DFT results

Formula  Space group  System  Theory  Heat of solution of Mg on Nb's site [eV]  Heat of solution of Mg on Nb's site at saturation [eV]  Change of volume by one atom of Mg on Nb's site [Å³]
alpha-Nb2C  Pnma  magnesium dissolved at low concentration  DFT-r2SCAN  1.81  1.81  0.5